Simulation summary

InSiPS2 (P2, No. 3) | r²SCAN+rVV10 | mean atomic volume: 22.9 Å³/atom
Ni3MoO6 (R3) | r2SCAN | spin-spiral energy gain over the lowest collinear state: 0.0 meV per magnetic atom | turn angle per unit length of the magnetic spiral: 0 ° per nm | canting angle from collinear alignment of the spin spiral's closest spins that rotate relative to each other: 0.00 deg | fractional lowering of the spin-twist energy by competing exchange: 0.00 %
Zr12Ti3CrRu8O4 (R-3m, No. 166) | r2SCAN | mean atomic volume: 15.9 Å³/atom
Co2Be (I4/mmm, No. 139) | r2SCAN | mean atomic volume: 9.3 Å³/atom